Calculated properties

The neutral v_Hf defect in Ge1 Hf4 Sn1 in P4/mcc, #124 (24-atom cell) was studied in DFT-r2SCAN, where its DOS within ~0.4 eV of EF equals 0.641 states/eV per atom.